rutile TiO2, monodomain P1 film, (101) orientation, epitaxially clamped to MoO2, axes of the rutile aristotype, constant-strain response at 0 K; DFT (PBEsol) (remark: the same calculation in r2SCAN+rVV10 missed its lab check; undoped rutile TiO2 comes out much too soft); average static permittivity ⟨ε_s⟩ 130; static dielectric constant perpendicular to the film 134; static dielectric constant along a 88.9; static dielectric tensor component ε_bb 101; static permittivity ε_c 201
HfO2:C (Pca2₁, C on 3.12% of cation sites), fully relaxed, single Hf31CO64 SQS; HSE06 hybrid DFT; direction-averaged clamped-strain static permittivity 20.2; clamped static relative permittivity along a (long axis) 18.1; static dielectric constant along b at fixed strain 20.8; static dielectric tensor component ε_33 at fixed strain, with 3 along the polar axis c 21.6
tetragonal (P42/nmc) HfO2 with Er on 6.25% of the cation sites and compensating vacancies on 1.56% of the O sites, clamped to the polar phase's (111) plane at -2% biaxial strain, in its own lowest orientation, one quasi-random Hf30Er2O63 cell; DFT (PBEsol) (remark: the same calculation in r2SCAN+rVV10 missed its lab check; the tetragonal cell is distorted, and is tetragonal only on average); direction-averaged clamped-strain static permittivity 30.3; out-of-plane static permittivity at fixed strain, fourfold axis about 55° from the film normal 27.8; lowest principal static κ at fixed strain 19.3; intermediate principal value of the clamped static dielectric tensor 32.2; maximum principal value of the clamped static dielectric tensor (constant strain) 39.6
polar orthorhombic (Pca21) HfO2 with Al on 12.5% of the cation sites and Ta on 12.5% of the cation sites, stress-free, one quasi-random Hf24Al4Ta4O64 cell; r2SCAN+rVV10; direction-averaged clamped-strain static permittivity 23.7; clamped static relative permittivity along a (long axis) 18.3; static dielectric constant along b at fixed strain 26.3; static dielectric tensor component ε_33 at fixed strain, with 3 along the polar axis c 26.6
tetragonal P42/nmc phase of HfO2 with Y (12.5% of cation sites) and Si (6.25% of cation sites), charge-balanced by vacancies on 3.12% of the O sublattice, fully relaxed, single Hf26Y4Si2O62 SQS; r2SCAN+rVV10 (remark: this method missed its lab check; the tetragonal cell is distorted, and is tetragonal only on average; the cell is held, and may deform if free); direction-averaged clamped-strain static permittivity 33.4; lowest principal static κ at fixed strain 22.5; intermediate principal value of the clamped static dielectric tensor 36.0; maximum principal value of the clamped static dielectric tensor (constant strain) 41.6
polar Pca2₁ phase of ZrO2 with 6.25 cat.% In and compensating vacancies on 1.56% of O sites, (001) film, +2% biaxial strain, one Zr30In2O63 SQS; r2SCAN+rVV10 (remark: not checked against measurements); direction-averaged clamped-strain static permittivity 27.0; static dielectric constant normal to the film at fixed strain 29.2; average ion-clamped dielectric constant ε_∞ 4.99; clamped static relative permittivity along a (long axis) 21.8; static dielectric constant along b at fixed strain 29.9; static dielectric tensor component ε_33 at fixed strain, with 3 along the polar axis c 29.2
P42/nmc tetragonal Hf0.5Zr0.5O2 containing 6.25% silicon on the metal sites, fully relaxed, single Hf15Zr15Si2O64 SQS; DFT (PBEsol) (remark: the same calculation in r2SCAN+rVV10 missed its lab check; the tetragonal cell is distorted, and is tetragonal only on average; the cell is held, and may deform if free; functionals disagree widely); direction-averaged clamped-strain static permittivity 121.0; lowest principal static κ at fixed strain 20.9; intermediate principal value of the clamped static dielectric tensor 51.0; maximum principal value of the clamped static dielectric tensor (constant strain) 291.0
Hf0.5Zr0.5O2:Ti (6.25 cat%) in the monoclinic P21/c phase, on a (001) polar-phase template at +2% epitaxial strain, in its own energetically favored orientation, one Hf15Zr15Ti2O64 quasirandom configuration; r2SCAN+rVV10 (remark: not checked against measurements); direction-averaged clamped-strain static permittivity 19.7; strain-clamped static permittivity along the film normal, with both the long axis and the twofold axis in the plane of the film 22.9; average ion-clamped dielectric constant ε_∞ 4.82; lowest principal static κ at fixed strain 16.0; intermediate principal value of the clamped static dielectric tensor 20.0; maximum principal value of the clamped static dielectric tensor (constant strain) 23.0
polar Pca2₁ phase of ZrO2 with 3.12 cat.% Mg and compensating vacancies on 1.56% of O sites, (111) film, +3% biaxial strain, one Zr31MgO63 SQS; r2SCAN+rVV10 (remark: not checked against measurements; the polar phase is strongly distorted); direction-averaged clamped-strain static permittivity 33.7; static dielectric constant normal to the film at fixed strain 36.3; average ion-clamped dielectric constant ε_∞ 4.96; clamped static relative permittivity along a (long axis) 22.1; static dielectric constant along b at fixed strain 37.0; static dielectric tensor component ε_33 at fixed strain, with 3 along the polar axis c 41.9
ZrO2 in the polar orthorhombic Pca2_1 structure with Gd replacing 6.25% and Ti replacing 3.12% of the cations, charge-balanced by vacancies on 1.56% of the O sites, fully relaxed, single Zr29Gd2TiO63 SQS; DFT-LDA; direction-averaged clamped-strain static permittivity 26.8; clamped static relative permittivity along a (long axis) 21.7; static dielectric constant along b at fixed strain 27.4; static dielectric tensor component ε_33 at fixed strain, with 3 along the polar axis c 31.4
monoclinic P21/c ZrO2 with 6.25% cation-site Ca doping and 3.12% of O sites vacant for charge compensation, fully relaxed, single Zr30Ca2O62 SQS; DFT (PBEsol); direction-averaged clamped-strain static permittivity 20.1; lowest principal static κ at fixed strain 17.2; intermediate principal value of the clamped static dielectric tensor 20.9; maximum principal value of the clamped static dielectric tensor (constant strain) 22.2
tetragonal ZrO2 (P42/nmc), lattice-matched to the polar phase's (101) plane under -3% biaxial strain, in its own preferred orientation by energy; r2SCAN+rVV10 (remark: this method missed its lab check); direction-averaged clamped-strain static permittivity 34.3; out-of-plane static permittivity at fixed strain, fourfold axis about 45° from the film normal 36.9; lowest principal static κ at fixed strain 17.5; intermediate principal value of the clamped static dielectric tensor 36.2; maximum principal value of the clamped static dielectric tensor (constant strain) 49.2
monoclinic (P21/c) Hf0.5Zr0.5O2, clamped to the polar phase's (101) plane at +3% biaxial strain, in its own lowest orientation, one quasi-random Hf16Zr16O64 cell; r2SCAN+rVV10 (remark: not checked against measurements); direction-averaged clamped-strain static permittivity 18.7; static permittivity normal to the film (at fixed strain, with its long axis at about 45° to the film's normal, its twofold axis in the film's plane and the normal within its obtuse angle) 20.2; average ion-clamped dielectric constant ε_∞ 4.85; lowest principal static κ at fixed strain 15.9; intermediate principal value of the clamped static dielectric tensor 19.1; maximum principal value of the clamped static dielectric tensor (constant strain) 21.2
Ta,N-codoped monoclinic ZrO2 (P21/c) with Ta on 3.12% of cation sites and N on 1.56% of anion sites, fully relaxed, single Zr31TaO63N SQS; DFT (PBEsol); direction-averaged clamped-strain static permittivity 20.9; lowest principal static κ at fixed strain 17.0; intermediate principal value of the clamped static dielectric tensor 22.1; maximum principal value of the clamped static dielectric tensor (constant strain) 23.7
ZrO2:La,W (6.25 and 3.12 cat%, respectively) in the monoclinic P21/c phase, fully relaxed, single Zr29La2WO64 SQS; HSE06 hybrid DFT; direction-averaged clamped-strain static permittivity 21.6; lowest principal static κ at fixed strain 17.8; intermediate principal value of the clamped static dielectric tensor 22.3; maximum principal value of the clamped static dielectric tensor (constant strain) 24.6
monoclinic P21/c HfO2 with 6.25% cation-site Gd doping and 1.56% of O sites vacant for charge compensation, on a (001) polar-phase template at +1% epitaxial strain, in its own energetically favored orientation, one Hf30Gd2O63 quasirandom configuration; DFT (PBEsol) (remark: not checked against measurements); direction-averaged clamped-strain static permittivity 18.6; static κ normal to the film at fixed strain, long axis out-of-plane, 2-fold axis in-plane 15.7; average ion-clamped dielectric constant ε_∞ 4.90; lowest principal static κ at fixed strain 15.4; intermediate principal value of the clamped static dielectric tensor 19.9; maximum principal value of the clamped static dielectric tensor (constant strain) 20.4
rutile-type TiO2 with 1 substitutional Mg on the Ti sublattice and 2 interstitial H per 16-formula-unit cell, lowest arrangement found, stress-free, space group P-1, the ideal rutile cell's axes a ≤ b, single domain at 0 K and fixed strain; DFT-LDA (remark: the same calculation in r2SCAN+rVV10 missed its lab check; the rutile cell can't hold a distortion that may lower it; functionals disagree over twofold along one direction; functionals disagree on whether it's polar; undoped rutile TiO2 comes out much too soft); average static permittivity ⟨ε_s⟩ 137; static dielectric constant along a 86.0; static dielectric tensor component ε_bb 112; static permittivity ε_c 215
P21/c polymorph of ZrO2 with an overall cation-site Sr occupancy of 6.25%, a compensating O-site vacancy fraction of 3.12% and the dopants ordered to fill contiguous cation planes one at a time, perpendicular to the polar polymorph's c axis, Zr30Sr2O62 cell at its equilibrium lattice parameters; DFT (PBEsol); direction-averaged clamped-strain static permittivity 20.4; lowest principal static κ at fixed strain 17.6; intermediate principal value of the clamped static dielectric tensor 20.9; maximum principal value of the clamped static dielectric tensor (constant strain) 22.6
SrZrO3 perovskite, pseudomorphic (001) layer, in-plane strain ε_xx = ε_yy = -1%, P21/m, pseudocubic axes b ≥ a, one domain, constant-strain conditions at 0 K; r2SCAN+rVV10 with PBEsol's Born charges and ε∞ (remark: not checked against measurements); average static permittivity ⟨ε_s⟩ 32.5; static dielectric constant perpendicular to the film 36.6; static dielectric constant along a 28.9; static dielectric tensor component ε_bb 31.9; static permittivity ε_c 36.6
ZrO2:Lu,Ta (3.12 and 3.12 cat%, respectively) in the monoclinic P21/c phase, fully relaxed, single Zr30LuTaO64 SQS; DFT (PBEsol); direction-averaged clamped-strain static permittivity 20.7; lowest principal static κ at fixed strain 16.9; intermediate principal value of the clamped static dielectric tensor 21.6; maximum principal value of the clamped static dielectric tensor (constant strain) 23.7
ZrO2 in the polar orthorhombic Pca2_1 structure with Al replacing 12.5% and Ge replacing 6.25% of the cations, charge-balanced by vacancies on 3.12% of the O sites, fully relaxed, single Zr26Al4Ge2O62 SQS; HSE06 hybrid DFT (remark: the polar phase is strongly distorted); direction-averaged clamped-strain static permittivity 24.6; clamped static relative permittivity along a (long axis) 19.4; static dielectric constant along b at fixed strain 25.9; static dielectric tensor component ε_33 at fixed strain, with 3 along the polar axis c 28.6
monoclinic (P21/c) ZrO2 with La on 6.25% of the cation sites and Nb on 6.25% of the cation sites, clamped to the polar phase's (001) plane at +2% biaxial strain, in its own lowest orientation, one quasi-random Zr28La2Nb2O64 cell; DFT-LDA (remark: not checked against measurements); direction-averaged clamped-strain static permittivity 21.3; strain-clamped static permittivity along the film normal, with both the long axis and the twofold axis in the plane of the film 24.5; average ion-clamped dielectric constant ε_∞ 5.36; lowest principal static κ at fixed strain 17.5; intermediate principal value of the clamped static dielectric tensor 21.5; maximum principal value of the clamped static dielectric tensor (constant strain) 24.8
monoclinic P21/c ZrO2 with 12.5% cation-site Ga doping and 3.12% of O sites vacant for charge compensation, on a (111) polar-phase template at +2% epitaxial strain, in its own energetically favored orientation, one Zr28Ga4O62 quasirandom configuration; r2SCAN meta-GGA (remark: not checked against measurements); direction-averaged clamped-strain static permittivity 21.6; out-of-plane static dielectric constant (constant strain, long axis ~55° and twofold axis ~55° from the film normal, normal inside the obtuse angle) 22.8; average ion-clamped dielectric constant ε_∞ 4.85; lowest principal static κ at fixed strain 19.0; intermediate principal value of the clamped static dielectric tensor 22.8; maximum principal value of the clamped static dielectric tensor (constant strain) 22.9
ZrO2:Al,Ta (3.12 and 3.12 cat%, respectively) in the monoclinic P21/c phase, fully relaxed, single Zr30AlTaO64 SQS; DFT (PBEsol); direction-averaged clamped-strain static permittivity 20.8; lowest principal static κ at fixed strain 17.1; intermediate principal value of the clamped static dielectric tensor 21.7; maximum principal value of the clamped static dielectric tensor (constant strain) 23.6
rutile TiO2 with 1 Ti replaced by Zr in a supercell of 8 formula units, (101) layer strained to match IrO2 in plane, space group P-1, indexed on the ideal rutile cell, single domain, fixed lattice vectors, 0 K; r2SCAN+rVV10 with PBEsol's Born charges and ε∞ (remark: this method missed its lab check; for one orientation of the dopants; undoped rutile TiO2 comes out much too soft); average static permittivity ⟨ε_s⟩ 207; static dielectric constant perpendicular to the film 338; static dielectric constant along a 216; static dielectric tensor component ε_bb 137; static permittivity ε_c 269
Al-doped monoclinic HfO2 (P21/c) with 6.25% of cation sites doped, charge-compensating O vacancies on 1.56% of O sites and uncompensated O vacancies on a further 1.56%, fully relaxed, single Hf30Al2O62 SQS; DFT-LDA (remark: not checked against measurements); direction-averaged clamped-strain static permittivity 17.4; average ion-clamped dielectric constant ε_∞ 5.04; lowest principal static κ at fixed strain 14.6; intermediate principal value of the clamped static dielectric tensor 18.0; maximum principal value of the clamped static dielectric tensor (constant strain) 19.6
HfO2 in the monoclinic P21/c structure with 3.12% O-site vacancies, uncompensated, pseudomorphic to the polar phase's (111) plane biaxially strained by -2%, adopting its own minimum-energy orientation, Hf32O62 cell; DFT (PBEsol) (remark: not checked against measurements; the monoclinic phase is strongly distorted); direction-averaged clamped-strain static permittivity 21.3; ε_zz(0) at fixed strain, z along the film normal, long axis ≈55° and twofold axis ≈55° from z, z within its acute angle 20.0; average ion-clamped dielectric constant ε_∞ 5.44; lowest principal static κ at fixed strain 15.7; intermediate principal value of the clamped static dielectric tensor 20.8; maximum principal value of the clamped static dielectric tensor (constant strain) 27.4
t-ZrO2:Tb (P42/nmc) with 6.25% Tb on the cation sublattice and 1.56% charge-compensating V_O on the O sublattice, fully relaxed, single Zr30Tb2O63 SQS; r2SCAN meta-GGA (remark: the same calculation in r2SCAN+rVV10 missed its lab check); direction-averaged clamped-strain static permittivity 47.4; lowest principal static κ at fixed strain 20.8; intermediate principal value of the clamped static dielectric tensor 59.1; maximum principal value of the clamped static dielectric tensor (constant strain) 62.4
perovskite-type SrTiO3 in which yttrium replaces 1 of the titanium atoms and fluorine replaces 1 of the oxygen atoms in 8 formula units, 0 K clamped monodomain response, lowest-energy atomic arrangement found, zero-stress geometry in P1, axes a_pc ≤ b_pc ≤ c_pc; DFT (PBEsol) (remark: the same calculation in r2SCAN+rVV10 missed its lab check; the cell is polar, so this may be a frozen ferroelectric's response; omits the quantum motion that keeps real SrTiO3 non-polar); average static permittivity ⟨ε_s⟩ 56.8; static dielectric constant along a 67.3; static dielectric tensor component ε_bb 57.7; static permittivity ε_c 45.2
P42/nmc HfO2 containing 6.25 cation% Sc, compensating O vacancies on 1.56% and further uncompensated O vacancies on 1.56% of the O sites, fully relaxed, single Hf30Sc2O62 SQS; HSE06 hybrid DFT (remark: the same calculation in r2SCAN+rVV10 missed its lab check; the tetragonal cell is distorted, and is tetragonal only on average); direction-averaged clamped-strain static permittivity 28.2; lowest principal static κ at fixed strain 19.8; intermediate principal value of the clamped static dielectric tensor 28.6; maximum principal value of the clamped static dielectric tensor (constant strain) 36.2
Ga-doped anatase TiO2 with 1 Ga on the Ti sublattice and 1 Li at interstitial sites per 8 f.u., most stable configuration found, cell and ions fully relaxed, P222 symmetry, ideal anatase axes (a ≤ b), single-domain response at fixed strain, T = 0 K; DFT-LDA (remark: the same calculation in r2SCAN+rVV10 missed its lab check); average static permittivity ⟨ε_s⟩ 49.8; static dielectric constant along a 60.3; static dielectric tensor component ε_bb 60.3; static permittivity ε_c 28.8
polar orthorhombic (Pca21) ZrO2 with La on 6.25% of the cation sites and Nb on 6.25% of the cation sites, stress-free, one quasi-random Zr28La2Nb2O64 cell; r2SCAN meta-GGA; direction-averaged clamped-strain static permittivity 28.8; clamped static relative permittivity along a (long axis) 23.5; static dielectric constant along b at fixed strain 31.4; static dielectric tensor component ε_33 at fixed strain, with 3 along the polar axis c 31.6